First-principles data

PET-MAD-S 1.6 (machine-learned potential) predicts that the (11-20) Hf4CN3 surface (space group No. 166) (6.4 Å thick layer) has a surface formation energy of 3.13 J/m².
PBE+D3 predicts that ZnCdMgO3 (space group No. 156) has a computed largest energy gap near the Fermi level of 1.026 eV and a computed E_gap (HOMO-LUMO) of 1.026 eV.